First-principles data

layered LiVO2 (R-3m) by r2SCAN+U => bulk modulus 130 GPa
Nb₂VO₇ (Cc, No. 9) by r2SCAN+U+rVV10 => computed least direct gap 1.31 eV
Hf₉Zr₅Ge₂O₃₂ (P4̄2m, No. 111) by DFT-HSE06 => energy of formation -3.36 eV/atom
Rb6PbMgSc4S12 (P-1), (221) surface by DFT-r2SCAN => surface energy 0.29 J/m2